Calculated properties

A neutral B atom on Ga's site in bare GaAs(001)-β2(2×4) (surface supercell of 2.55 nm²) was studied in r2SCAN+rVV10 (remark: this method missed its lab check), where its segregation energy from the sixth atomic layer to the second atomic layer (a fourfold site) (negative if favourable) equals 0.19 eV, its segregation energy from the sixth atomic layer to the second atomic layer (a threefold site) (negative if favourable) equals -0.09 eV and its segregation energy from the sixth atomic layer to the fourth atomic layer (negative if favourable) equals -0.07 eV. A neutral Sb atom on P's site in clean InP(111)A-(2×2) surface (surface supercell of 1.80 nm²) was studied in RPBE//r2SCAN+rVV10 (remark: r2SCAN+rVV10 missed its lab check), where its segregation energy from the sixth atomic layer to the second atomic layer (a fourfold site) (negative if favourable) equals -0.26 eV, its segregation energy from the sixth atomic layer to the second atomic layer (a threefold site) (negative if favourable) equals -0.67 eV and its segregation energy from the sixth atomic layer to the fourth atomic layer (negative if favourable) equals -0.13 eV. A neutral C atom on P's site in clean InP(111)A-(2×2) surface (surface supercell of 1.80 nm²) was studied in HSE06-D3(BJ)//r2SCAN+rVV10 (remark: r2SCAN+rVV10 missed its lab check; a carrier lies partly on the slab's underside; its electronic state is in doubt), where its segregation energy from the sixth atomic layer to the second atomic layer (a fourfold site) (negative if favourable) equals 0.13 eV, its segregation energy from the sixth atomic layer to the second atomic layer (a threefold site) (negative if favourable) equals -0.10 eV and its segregation energy from the sixth atomic layer to the fourth atomic layer (negative if favourable) equals 0.12 eV. A neutral Si atom on In's site in clean InAs(001)-β2(2×4) (2.96 nm² cell) was studied in r2SCAN+rVV10 (remark: this method missed its lab check), where its segregation energy from the sixth atomic layer to the second atomic layer (a fourfold site) (negative if favourable) equals -0.10 eV, its segregation energy from the sixth atomic layer to the second atomic layer (a threefold site) (negative if favourable) equals 0.06 eV and its segregation energy from the sixth atomic layer to the fourth atomic layer (negative if favourable) equals -0.09 eV.